Computed values

Within GGA-PBEsol, Ba-doped antipolar orthorhombic Pbca Hf0.5Zr0.5O2 with 6.25% Ba on the cation sites and 3.12% charge-compensating O vacancies on the O sites (polar-phase (001) in-plane lattice, ε_∥ = +2%, this phase in its lowest-energy epitaxial orientation, single quasirandom Hf15Zr15Ba2O62 supercell) (remark: not checked against measurements) is found to have a shortest edge of the pseudocubic cell of 4.951 Å, a middle edge of the pseudocubic cell of 5.134 Å and a longest edge of the pseudocubic cell of 5.392 Å.
Within GGA-PBEsol, Y,V co-doped antipolar orthorhombic Pbca ZrO2 with 3.12% Y and 3.12% V on the cation sites (fully relaxed, single Zr30YVO64 SQS) (remark: not checked against measurements) is found to have a shortest edge of the pseudocubic cell of 5.020 Å, a middle edge of the pseudocubic cell of 5.073 Å and a longest edge of the pseudocubic cell of 5.246 Å.
Within r2SCAN+rVV10, Al-doped antipolar orthorhombic Pbca Hf0.5Zr0.5O2 with 12.5% Al on the cation sites and 3.12% charge-compensating O vacancies on the O sites (polar-phase (001) in-plane lattice, ε_∥ = 0%, this phase in its lowest-energy epitaxial orientation, single quasirandom Hf14Zr14Al4O62 supercell) (remark: not checked against measurements) is found to have a shortest edge of the pseudocubic cell of 4.997 Å, a middle edge of the pseudocubic cell of 5.013 Å and a longest edge of the pseudocubic cell of 5.228 Å.
Within GGA-PBEsol, P21/c-phase Hf0.5Zr0.5O2 with 6.25% of cation sites La, 6.25% of cation sites Gd and 3.12% of O sites vacant to compensate charge (fully relaxed, single Hf14Zr14La2Gd2O62 SQS) (remark: not checked against measurements) is found to have a shortest edge of the pseudocubic cell of 5.159 Å, a middle edge of the pseudocubic cell of 5.236 Å and a longest edge of the pseudocubic cell of 5.313 Å.
polar orthorhombic (Pca21) ZrO2 with Ca on 6.25% of the cation sites and compensating vacancies on 3.12% of the O sites (clamped to the polar phase's (001) plane at -2% biaxial strain, in its own lowest orientation, one quasi-random Zr30Ca2O62 cell) was studied in r2SCAN+rVV10 (remark: not checked against measurements), where its shortest edge of the pseudocubic cell equals 4.989 Å, its middle edge of the pseudocubic cell equals 5.116 Å and its longest edge of the pseudocubic cell equals 5.288 Å.
Within r2SCAN+rVV10, (Gd, F)-codoped Pbcn HfO2 with 6.25% of the cations replaced by Gd and 3.12% of the anions by F (fully relaxed, single Hf30Gd2O62F2 SQS) (remark: not checked against measurements) is found to have a shortest edge of the pseudocubic cell of 4.953 Å, a middle edge of the pseudocubic cell of 5.212 Å and a longest edge of the pseudocubic cell of 5.687 Å.
the antipolar Pbca phase of HfO2 with uncompensated oxygen vacancies at 3.12% of the oxygen sites (lattice-matched to the (001) plane of the polar phase at -2% biaxial strain, in its own lowest-energy orientation, Hf32O62 supercell) was studied in GGA-PBEsol (remark: not checked against measurements), where its shortest edge of the pseudocubic cell equals 4.914 Å, its middle edge of the pseudocubic cell equals 5.123 Å and its longest edge of the pseudocubic cell equals 5.219 Å.
Within r2SCAN+rVV10, vacancy-compensated P21/c ZrO2 with 6.25 cation% Al and 1.56% of the O sites empty (dopants filling adjacent cation layers in sequence, layer normal along c of the polar phase) (relaxed lattice, Zr30Al2O63 simulation cell) (remark: not checked against measurements) is found to have a shortest edge of the pseudocubic cell of 5.127 Å, a middle edge of the pseudocubic cell of 5.186 Å and a longest edge of the pseudocubic cell of 5.313 Å.
Ca-doped antipolar orthorhombic Pbca Hf0.25Zr0.75O2 with 3.12% Ca on the cation sites and 1.56% charge-compensating O vacancies on the O sites (fully relaxed, single Zr24Hf7CaO63 SQS) was studied in r²SCAN (remark: not checked against measurements), where its shortest edge of the pseudocubic cell equals 5.041 Å, its middle edge of the pseudocubic cell equals 5.111 Å and its longest edge of the pseudocubic cell equals 5.265 Å.
tetragonal (P42/nmc) ZrO2 with Sc on 12.5% of the cation sites and compensating vacancies on 3.12% of the O sites (clamped to the polar phase's (111) plane at -2% biaxial strain, in its own lowest orientation, one quasi-random Zr28Sc4O62 cell) was studied in LDA (remark: not checked against measurements), where its shortest edge of the pseudocubic cell equals 5.010 Å, its middle edge of the pseudocubic cell equals 5.026 Å and its longest edge of the pseudocubic cell equals 5.057 Å.
polar orthorhombic (Pca21) Hf0.5Zr0.5O2 with Al on 6.25% of the cation sites and Ta on 6.25% of the cation sites (polar-phase (001) in-plane lattice, ε_∥ = +2%, this phase in its lowest-energy epitaxial orientation, single quasirandom Hf14Zr14Al2Ta2O64 supercell) was studied in r²SCAN (remark: not checked against measurements), where its shortest edge of the pseudocubic cell equals 4.972 Å, its middle edge of the pseudocubic cell equals 5.110 Å and its longest edge of the pseudocubic cell equals 5.379 Å.
antipolar orthorhombic (Pbca) Hf0.5Zr0.5O2 with Si on 6.25% of the cation sites and Ce on 6.25% of the cation sites (stress-free, one quasi-random Hf14Zr14Si2Ce2O64 cell) was studied in GGA-PBEsol (remark: not checked against measurements), where its shortest edge of the pseudocubic cell equals 5.026 Å, its middle edge of the pseudocubic cell equals 5.084 Å and its longest edge of the pseudocubic cell equals 5.231 Å.
tetragonal (P42/nmc) HfO2 with Sc on 3.12% of the cation sites and P on 3.12% of the cation sites (stress-free, one quasi-random Hf30ScPO64 cell) was studied in LDA (remark: not checked against measurements), where its shortest edge of the pseudocubic cell equals 5.004 Å, its middle edge of the pseudocubic cell equals 5.005 Å and its longest edge of the pseudocubic cell equals 5.085 Å.
La,Ta co-doped antipolar orthorhombic Pbca HfO2 with 6.25% La and 6.25% Ta on the cation sites (polar-phase (001) in-plane lattice, ε_∥ = -2%, this phase in its lowest-energy epitaxial orientation, single quasirandom Hf28La2Ta2O64 supercell) was studied in r2SCAN+rVV10 (remark: not checked against measurements), where its shortest edge of the pseudocubic cell equals 4.957 Å, its middle edge of the pseudocubic cell equals 5.150 Å and its longest edge of the pseudocubic cell equals 5.247 Å.
P21/c-phase Hf0.5Zr0.5O2 with 6.25% of cation sites Al, 3.12% of cation sites Ti and 1.56% of O sites vacant to compensate charge (fully relaxed, single Zr15Hf14Al2TiO63 SQS) was studied in r2SCAN+rVV10 (remark: not checked against measurements), where its shortest edge of the pseudocubic cell equals 5.107 Å, its middle edge of the pseudocubic cell equals 5.137 Å and its longest edge of the pseudocubic cell equals 5.307 Å.
vacancy-compensated Sr-doped Pca2₁ HfO2, Sr on 6.25% of cation sites and vacancies on 3.12% of O sites (polar-phase (001) in-plane lattice, ε_∥ = 0%, this phase in its lowest-energy epitaxial orientation, single quasirandom Hf30Sr2O62 supercell) was studied in r²SCAN (remark: not checked against measurements), where its shortest edge of the pseudocubic cell equals 5.036 Å, its middle edge of the pseudocubic cell equals 5.110 Å and its longest edge of the pseudocubic cell equals 5.274 Å.
Within r²SCAN, P42/nmc tetragonal HfO2:C (1.56% of anion sites) with charge-compensating V_O (1.56% of O sites) (relaxed lattice, Hf32CO62 simulation cell) (remark: not checked against measurements; the tetragonal cell is distorted, and is tetragonal only on average) is found to have a shortest edge of the pseudocubic cell of 5.075 Å, a middle edge of the pseudocubic cell of 5.103 Å and a longest edge of the pseudocubic cell of 5.179 Å.
Sc,W co-doped antipolar orthorhombic Pbca ZrO2 with 12.5% Sc and 6.25% W on the cation sites (fully relaxed, single Zr26Sc4W2O64 SQS) was studied in GGA-PBEsol (remark: not checked against measurements), where its shortest edge of the pseudocubic cell equals 5.003 Å, its middle edge of the pseudocubic cell equals 5.056 Å and its longest edge of the pseudocubic cell equals 5.228 Å.
Sc,Mo co-doped antipolar orthorhombic Pbca Hf0.5Zr0.5O2 with 12.5% Sc and 6.25% Mo on the cation sites (fully relaxed, single Hf13Zr13Sc4Mo2O64 SQS) was studied in LDA (remark: not checked against measurements), where its shortest edge of the pseudocubic cell equals 4.950 Å, its middle edge of the pseudocubic cell equals 5.000 Å and its longest edge of the pseudocubic cell equals 5.175 Å.
Within GGA-PBEsol, polar orthorhombic (Pca21) ZrO2 with La on 6.25% of the cation sites and Nb on 6.25% of the cation sites (polar-phase (001) in-plane lattice, ε_∥ = +2%, this phase in its lowest-energy epitaxial orientation, single quasirandom Zr28La2Nb2O64 supercell) (remark: not checked against measurements) is found to have a shortest edge of the pseudocubic cell of 5.024 Å, a middle edge of the pseudocubic cell of 5.188 Å and a longest edge of the pseudocubic cell of 5.383 Å.
Within r²SCAN, Hf0.5Zr0.5O2 with the monoclinic P21/c structure and dual cation substitution by Mg (6.25%) and Nb (12.5%) (fully relaxed, single Hf13Zr13Nb4Mg2O64 SQS) (remark: not checked against measurements) is found to have a shortest edge of the pseudocubic cell of 5.102 Å, a middle edge of the pseudocubic cell of 5.177 Å and a longest edge of the pseudocubic cell of 5.292 Å.
tetragonal (P42/nmc) HfO2 with Y on 6.25% of the cation sites and P on 6.25% of the cation sites (stress-free, one quasi-random Hf28Y2P2O64 cell) was studied in r2SCAN+rVV10 (remark: not checked against measurements; the tetragonal cell is distorted, and is tetragonal only on average), where its shortest edge of the pseudocubic cell equals 5.060 Å, its middle edge of the pseudocubic cell equals 5.093 Å and its longest edge of the pseudocubic cell equals 5.173 Å.
the non-polar Pbcn phase of Hf0.5Zr0.5O2 with 6.25% of the cations replaced by Sn (polar-phase (111) in-plane lattice, ε_∥ = +2%, this phase in its lowest-energy epitaxial orientation, single quasirandom Hf15Zr15Sn2O64 supercell) was studied in r2SCAN+rVV10 (remark: not checked against measurements), where its shortest edge of the pseudocubic cell equals 5.020 Å, its middle edge of the pseudocubic cell equals 5.187 Å and its longest edge of the pseudocubic cell equals 5.534 Å.
Within LDA, tetragonal (P42/nmc) Hf0.5Zr0.5O2 with Ge on 6.25% of the cation sites and Ti on 6.25% of the cation sites (stress-free, one quasi-random Hf14Zr14Ge2Ti2O64 cell) (remark: not checked against measurements) is found to have a shortest edge of the pseudocubic cell of 4.988 Å, a middle edge of the pseudocubic cell of 5.001 Å and a longest edge of the pseudocubic cell of 5.137 Å.
monoclinic (P21/c) HfO2 with Ca on 3.12% of the cation sites and Ta on 6.25% of the cation sites (stress-free, one quasi-random Hf29Ta2CaO64 cell) was studied in LDA (remark: not checked against measurements), where its shortest edge of the pseudocubic cell equals 5.048 Å, its middle edge of the pseudocubic cell equals 5.142 Å and its longest edge of the pseudocubic cell equals 5.212 Å.
tetragonal P42/nmc ZrO2 co-doped with V on 3.12% of cation sites and N on 1.56% of anion sites (fully relaxed, single Zr31VO63N SQS) was studied in GGA-PBEsol (remark: not checked against measurements), where its shortest edge of the pseudocubic cell equals 5.067 Å, its middle edge of the pseudocubic cell equals 5.067 Å and its longest edge of the pseudocubic cell equals 5.175 Å.
vacancy-compensated Ba-doped Pca2₁ Hf0.5Zr0.5O2, Ba on 3.12% of cation sites and vacancies on 1.56% of O sites (polar-phase (111) in-plane lattice, ε_∥ = +1%, this phase in its lowest-energy epitaxial orientation, single quasirandom Zr16Hf15BaO63 supercell) was studied in r²SCAN (remark: not checked against measurements), where its shortest edge of the pseudocubic cell equals 5.077 Å, its middle edge of the pseudocubic cell equals 5.120 Å and its longest edge of the pseudocubic cell equals 5.310 Å.
ZrO2 in the tetragonal P42/nmc structure with Tb replacing 18.8% of the cations, charge-balanced by vacancies on 4.69% of the O sites (fully relaxed, single Zr26Tb6O61 SQS) was studied in HSE (remark: not checked against measurements; the tetragonal cell is distorted, and is tetragonal only on average; nearer to cubic than to tetragonal), where its shortest edge of the pseudocubic cell equals 5.152 Å, its middle edge of the pseudocubic cell equals 5.159 Å and its longest edge of the pseudocubic cell equals 5.159 Å.
Within LDA, tetragonal (P42/nmc) HfO2 with Mg on 6.25% of the cation sites and compensating vacancies on 3.12% of the O sites (clamped to the polar phase's (111) plane at -2% biaxial strain, in its own lowest orientation, one quasi-random Hf30Mg2O62 cell) (remark: not checked against measurements; the tetragonal cell is distorted, and is tetragonal only on average) is found to have a shortest edge of the pseudocubic cell of 5.015 Å, a middle edge of the pseudocubic cell of 5.028 Å and a longest edge of the pseudocubic cell of 5.142 Å.
Sr-doped antipolar orthorhombic Pbca Hf0.5Zr0.5O2 with 3.12% Sr on the cation sites and 1.56% charge-compensating O vacancies on the O sites (polar-phase (111) in-plane lattice, ε_∥ = -1%, this phase in its lowest-energy epitaxial orientation, single quasirandom Zr16Hf15SrO63 supercell) was studied in GGA-PBEsol (remark: not checked against measurements), where its shortest edge of the pseudocubic cell equals 5.005 Å, its middle edge of the pseudocubic cell equals 5.070 Å and its longest edge of the pseudocubic cell equals 5.229 Å.
Hf0.5Zr0.5O2 with the monoclinic P21/c structure and dual cation substitution by Y (9.38%) and V (9.38%) (fully relaxed, single Hf13Zr13Y3V3O64 SQS) was studied in LDA (remark: not checked against measurements), where its shortest edge of the pseudocubic cell equals 5.062 Å, its middle edge of the pseudocubic cell equals 5.132 Å and its longest edge of the pseudocubic cell equals 5.272 Å.
Within GGA-PBEsol, Tb-doped antipolar orthorhombic Pbca Hf0.5Zr0.5O2 with 12.5% Tb on the cation sites and 3.12% charge-compensating O vacancies on the O sites (fully relaxed, single Hf14Zr14Tb4O62 SQS) (remark: not checked against measurements) is found to have a shortest edge of the pseudocubic cell of 5.061 Å, a middle edge of the pseudocubic cell of 5.123 Å and a longest edge of the pseudocubic cell of 5.255 Å.